First-principles data

BF₃(ads) on a-SiO₂, OH site density 4.1 /nm², coverage 0.69 per nm², reacted: split into BF2 (on O) and F (on Si), 1 B-F bond opened by HSE06-D3//r²SCAN+rVV10 (remark: the same calculation in r2SCAN+rVV10 missed its lab check; one small patch, and a learned potential made the glass; the surface is metastable, as it has a lower form; other products may be lower) → energy of reactive adsorption from the gas phase, negative for exothermic adsorption -1.34 eV
reaction C2H2* → 2 CH* on Si-terminated C49-TiSi2(021) (axes a < c < b) by harmonic transition-state theory on rev-vdW-DF2 (remark: this method missed its lab check on barriers) → base-10 logarithm of the forward reaction rate constant in s⁻¹ at 200 °C 6.6, base-10 logarithm of the forward reaction rate constant in s⁻¹ at 300 °C 7.8, base-10 logarithm of the forward reaction rate constant in s⁻¹ at 400 °C 8.6, log10 of the reverse rate constant in s⁻¹ at 300 °C, per site at unit coverages 0.0, log10 of the reactive sticking probability at 300 °C 0.0
gas-phase dissociative ionization e⁻ + InH2(hmds) → InH2⁺ + hmds + 2 e⁻, hmds: bis(trimethylsilyl)amido by PBE0-D3(BJ)//ωB97X-D3(BJ) (remark: not checked against measurements) → thermochemical threshold E_th(0 K) 10.07 eV
InGaZnO₄ (amorphous), O atom (neighbours Ga at 1.89 Å (which has 4 O), Zn at 1.95 Å (4 O), In at 2.30 Å (6 O), In at 2.50 Å (5 O); 3.98 Å from the defect) at an O vacancy (charge +2; the missing O was bonded to 3 In and 1 Zn; nearest metals In at 2.1 Å, Zn at 2.2 Å, In at 2.4 Å, In at 2.9 Å and Ga at 3.0 Å), broadening = 1 eV, energy calibrated to expt. ZnO peak by r²SCAN with half a core hole (remark: such values missed their lab check; a learned potential made the glass) → photon energy at which the O K-edge absorption cross section first reaches 0.25 Mb 531.32 eV, center of gravity of the O K-edge absorption from 528 to 548 eV 538.69 eV, O K-edge XANES peak energy (peak 1 of 3) 533.0 eV, O K-edge absorption peak energy (2nd of 3 peaks) 538.0 eV, E_peak (O K-edge absorption, peak 3 of 3) 540.3 eV
beta-trisilicon tetranitride, titanium-vacancy pair (TiSi–VN), charge 0, spin 1/2, on the N site with 3 Si at a mean 1.73 Å, about Cs symmetry, nucleus: Si with 3 N at 1.75 Å, 2.77 Å from the atom with the most spin by DFT-HSE06 → N↑ − N↓ in the atom's Voronoi cell 0.090 electrons, net s-electron spin within the atom's projector augmented-wave sphere 0.014 electrons, p-projected spin magnetization within the atom's PAW sphere 0.025 electrons, d-projected spin magnetization within the atom's PAW sphere 0.005 electrons
alpha-gallium mononitride, arsenic-vacancy pair (AsN–VN), charge +1, atom: Ga with 2 N at 1.96 Å, 1 As at 2.28 Å and 1 Ga at 2.69 Å, 1.7 Å from the defect by HSE06 ΔSCF on r²SCAN geometries (remark: such values missed their lab check, which had only other elements) → Ga 2p binding energy shift with respect to the pristine bulk 0.37 eV
amorphous indium gallium zinc oxide with an atomic ratio of In:Ga:Zn = 2:1:2, Ga atom (bonded to 4 O at 1.81 to 1.86 Å), defect-free quenched configuration #3 by DFT-r2SCAN (remark: such values missed their lab check; a learned potential made the glass) → C_Q(⁷¹Ga) -12.3 MHz, asymmetry parameter η of the electric field gradient tensor 0.14
the reactant complex of the gas-phase reaction MoO2Br2 + Si(OSiH3)3 → MoO2Br + SiBr(OSiH3)3, doublet; second reactant: a molecular model of an E′ centre, which is a threefold Si with an unpaired electron; surface modeled: silica by ωB97M-V//ωB97X-D3(BJ) (remark: not checked against measurements) → H(298 K) − ΣH(free reactants, 298 K) -31.1 kJ mol⁻¹